DFT results

Ti6ZrN7 [I4/mmm] by BEEF-vdW → density of states within about 0.4 eV of the Fermi level 0.450 states/eV per atom
Mg3Ca [P63/mmc], (10-11) face, slab thickness = 11.8 Å by optB88-vdW → density of states within about 0.2 eV of the Fermi level 0.603 states/eV per atom
Cd2K2SSe2 [C2/m] by OFR2 → theoretical band gap 1.5 eV
V5Se2S2 [C2/m], (001) face, slab thickness = 12.9 Å by PBEsol → density of states within about 0.2 eV of the Fermi level 0.923 states/eV per atom
CuLi2SbS4 [Pc] by PBEsol → electron effective mass 0.33 m_e
InAu2Hf [Fm-3m], Mg dopant on an In site (Mg_In), on 1 of 8 sublattice sites by SCAN+rVV10 (remark: doubtful: it includes the strain energy of another functional's geometry) → substitution energy -1.3 eV
Al3Ga2ScN6 [P3m1], neutral N vacancy (V_N) (site 2 of 6), 36-atom supercell, elemental reference states by AM05 (remark: doubtful: it includes the strain energy of another functional's geometry) → formation energy 4.5 eV
FePd5Cu6 [Immm], (001) surface, 5.7 Å film by GAM → density of states within about 0.2 eV of the Fermi level 0.635 states/eV per atom, spin polarisation near the Fermi level -47.44 %, largest spin moment on one atom 3.279 μB
Zn4AuCa5 [P4/mmm], Sr dopant on a Ca site (Sr_Ca) (site 2 of 3), 20% Sr-doped by PBEsol → density of states within about 0.4 eV of the Fermi level 0.674 states/eV per atom
Bi2Mg6N [Fm-3m], (111) face, slab thickness = 15.6 Å by r2SCAN → surface energy 0.5 J/m2
Ag4PtCu4 [I4/mmm] by r2SCAN → density 11.14 g/cm³, mean distance to the nearest neighbour 2.682 Å, lattice constant a 8.390 Å, lattice constant c 3.731 Å, mean distance from Pt to its 12 nearest neighbours 2.697 Å, mean distance from Cu to its 12 nearest neighbours 2.733 Å
RhMoNbTa [F-43m], Ir dopant on a Rh site (Ir_Rh), on 1 of 8 sublattice sites by PBEsol → density of states within about 0.4 eV of the Fermi level 0.875 states/eV per atom
RuTiSr3O7 [I4mm], neutral Sr vacancy (V_Sr) (site 1 of 3), 48-atom supercell, elemental reference states by PBEsol (remark: doubtful) → formation energy 5.6 eV
GaMnMg2N4 [Pmn21], (010) face, slab thickness = 11.4 Å by HSE06 → mean distance to the nearest neighbour 1.851 Å, distance between the film's outermost nuclei 9.326 Å, shortest distance between two atoms 1.734 Å
Ga3Ti7Hf3Sb3 [P-62m], neutral antisite Hf on the Ga sublattice (Hf_Ga), supercell of 32 atoms by r²SCAN+SOC → density of states within about 0.4 eV of the Fermi level 0.770 states/eV per atom
Sr4Mg3 [Cmmm], Ag substituting for Mg, 1 in 12 by vdW-DF-C09 → density of states within about 0.4 eV of the Fermi level 0.991 states/eV per atom
Al5NiPt2Co2 [Amm2] by r2SCAN → density of states within about 0.4 eV of the Fermi level 0.306 states/eV per atom, spin polarisation near the Fermi level -1.54 %, shear modulus (Hill average) 82.17 GPa, Young's modulus (Hill average) 214.4 GPa, largest spin moment on one atom 1.111 μB, Poisson's ratio (Hill average) 0.305
ordered Mg0.5Cd0.25Hg0.25Te [P3m1] by SOGGA → hole mass (harmonic mean over directions) 0.164 m_e
IrLiNa2Cl6 [R3], Cd dopant on a Na site (Cd_Na) (site 1 of 2), on 1 of 8 sublattice sites by mBEEF → net spin moment of the cell 0.995 μB, largest spin moment on one atom 0.203 μB
delafossite AgAlO2 [R-3m], (10-10) surface, 5.8 Å film by r²SCAN+rVV10 → work function 5.8 eV
Ru2Ni6InSi15 [Cm] by rev-vdW-DF2 → density of states within about 0.4 eV of the Fermi level 0.268 states/eV per atom
Sr2SiO4 [Fddd], (001) surface, 6.4 Å film by PBEsol → ionization potential 5.8 eV
VCu3 [I4/mmm] by PBEsol → volume 12 Å³/atom
Ca2SiS4 [Fddd] by GW (G0W0 from PBEsol) → theoretical smallest direct gap 4.367 eV
ordered ZnS0.25Se0.25Te0.5 [Pmm2], neutral S vacancy (V_S), 32-atom supercell, elemental reference states by r2SCAN → formation energy 3.9 eV
YRu4P2 [P42/mnm] by r²SCAN+rVV10 → density of states within about 0.4 eV of the Fermi level 0.712 states/eV per atom
ZnZr2Mg2, slab model of the (001) surface, ≈10-Å-thick layer with the outermost Mg substituted by In, indices in the ordered crystal's lattice basis by PBEsol → density of states within about 0.2 eV of the Fermi level 1.126 states/eV per atom
Pt2IrS6 [C2/m], 2D sheet, number of layers: 2 by rVV10 → cleavage energy 0.5 J/m2
ordered HgSe0.2Te0.8 [Cm] by r2SCAN → theoretical band gap 0.0 eV
Cs3As [P63cm], neutral Cs vacancy (V_Cs) (next to 4 As and 8 Cs), supercell of 24 atoms by MVS → theoretical widest gap near the Fermi level 0.738 eV, theoretical gap between filled and empty levels 0.000 eV
BiSbSe2Te [R3m], sheet, 1 layer by PET-OMat-S+D3(BJ) (machine-learned potential) → cleavage energy 0.4 J/m2
WPtCu [P4/nmm], (100) surface, 6.9 Å film by HSE06 → density of states within about 0.2 eV of the Fermi level 0.458 states/eV per atom